Computed values

According to DFT-PBEsol, In2SbAsS6 [Pmn21] (remark: without LO-TO splitting) has a highest Γ-point phonon frequency of 370 cm⁻¹.